First-principles data

| Compound | Space group | Method | Result |
|---|---|---|---|
| Cs2Co3FeF12 | R-3m | r2SCAN+U | occupation n_5p per Cs atom 6.0; E<sub>F</sub>-referenced center of mass of the occupied Cs 5p partial DOS -7.00 eV; occupation n_3d per Co atom 6.9; E<sub>F</sub>-referenced center of mass of the occupied Co 3d partial DOS -3.64 eV; occupation n_3d per Fe atom 5.5; E<sub>F</sub>-referenced center of mass of the occupied Fe 3d partial DOS -6.99 eV |
| trigonal HfZrInC | P-3m1 | DFT (r2SCAN) | occupation n_5d per Hf atom 2.9; occupation n_4d per Zr atom 2.9; E<sub>F</sub>-referenced center of mass of the occupied Zr 4d partial DOS -2.42 eV; occupation n_5s per In atom 1.2; E<sub>F</sub>-referenced center of mass of the occupied In 5s partial DOS -5.28 eV; occupation n_5p per In atom 2.2 |
| Ca6Cu2Sn7 | C2/m | DFT (r2SCAN) | occupation n_3d per Cu atom 9.8; E<sub>F</sub>-referenced center of mass of the occupied Cu 3d partial DOS -3.15 eV; occupation n_5s per Sn atom 1.6; E<sub>F</sub>-referenced center of mass of the occupied Sn 5s partial DOS -7.23 eV; occupation n_5p per Sn atom 3.5; E<sub>F</sub>-referenced center of mass of the occupied Sn 5p partial DOS -2.15 eV |
| cubic TiRhGa<sub>3</sub> | Pm-3m | DFT (r2SCAN) | occupation n_3d per Ti atom 3.0; E<sub>F</sub>-referenced center of mass of the occupied Ti 3d partial DOS -2.01 eV; occupation n_4d per Rh atom 8.4; E<sub>F</sub>-referenced center of mass of the occupied Rh 4d partial DOS -3.26 eV; occupation n_4s per Ga atom 1.0; E<sub>F</sub>-referenced center of mass of the occupied Ga 4s partial DOS -7.42 eV |
| hexagonal La<sub>2</sub>RhSi<sub>3</sub> | P6/mmm | DFT (r2SCAN) | occupation n_5d per La atom 2.1; E<sub>F</sub>-referenced center of mass of the occupied La 5d partial DOS -2.42 eV; occupation n_4f per La atom 0.2; E<sub>F</sub>-referenced center of mass of the occupied La 4f partial DOS -1.72 eV; occupation n_4d per Rh atom 8.4; E<sub>F</sub>-referenced center of mass of the occupied Rh 4d partial DOS -2.49 eV |
| orthorhombic Pd<sub>3</sub>Bi<sub>2</sub>Sb | Cmcm | DFT (r2SCAN) | occupation n_4d per Pd atom 9.3; E<sub>F</sub>-referenced center of mass of the occupied Pd 4d partial DOS -3.26 eV; occupation n_6s per Bi atom 1.8; E<sub>F</sub>-referenced center of mass of the occupied Bi 6s partial DOS -11.02 eV; occupation n_6p per Bi atom 3.1; E<sub>F</sub>-referenced center of mass of the occupied Bi 6p partial DOS -3.26 eV |
| monoclinic C<sub>2</sub>H<sub>4</sub>O<sub>6</sub>P<sub>2</sub>Sn<sub>2</sub> | P2<sub>1</sub>/c | r2SCAN+rVV10 | occupation n_2p per C atom 3.4; normalized first moment of the occupied C 2p projected density of states about the VBM -4.88 eV; occupation n_3p per P atom 1.3; normalized first moment of the occupied P 3p projected density of states about the VBM -5.88 eV; occupation n_2p per O atom 5.0; normalized first moment of the occupied O 2p projected density of states about the VBM -3.70 eV |
| monoclinic Y<sub>6</sub>GeAs<sub>5</sub> | C2/m | DFT (r2SCAN) | occupation n_4d per Y atom 1.9; occupation n_4s per Ge atom 1.4; E<sub>F</sub>-referenced center of mass of the occupied Ge 4s partial DOS -7.46 eV; occupation n_4p per Ge atom 3.2; E<sub>F</sub>-referenced center of mass of the occupied Ge 4p partial DOS -0.89 eV; occupation n_4s per As atom 1.5 |
| cubic Rb<sub>2</sub>LiAlCl<sub>6</sub> | Fm-3m | r2SCAN+rVV10 | occupation n_4p per Rb atom 6.0; normalized first moment of the occupied Rb 4p projected density of states about the VBM -8.49 eV; occupation n_3p per Al atom 1.6; occupation n_3p per Cl atom 5.6; normalized first moment of the occupied Cl 3p projected density of states about the VBM -1.56 eV |
| cubic Rb<sub>2</sub>YOsO<sub>6</sub> | Fm-3m | DFT (r2SCAN) | occupation n_2p per O atom 4.9; E<sub>F</sub>-referenced center of mass of the occupied O 2p partial DOS -3.53 eV |
| tetragonal Rb<sub>4</sub>OI<sub>2</sub> | I4/mmm | r2SCAN+rVV10 | occupation n_4p per Rb atom 6.0; normalized first moment of the occupied Rb 4p projected density of states about the VBM -11.85 eV; occupation n_2p per O atom 5.4; normalized first moment of the occupied O 2p projected density of states about the VBM -0.54 eV; occupation n_5p per I atom 5.7; normalized first moment of the occupied I 5p projected density of states about the VBM -3.68 eV |
| triclinic C<sub>17</sub>H<sub>16</sub>ClNO<sub>2</sub> | P-1 | r2SCAN+rVV10 | occupation n_2p per C atom 2.8; normalized first moment of the occupied C 2p projected density of states about the VBM -4.88 eV; occupation n_1s per H atom 0.7; normalized first moment of the occupied H 1s projected density of states about the VBM -5.41 eV; occupation n_2p per O atom 4.5; normalized first moment of the occupied O 2p projected density of states about the VBM -3.99 eV |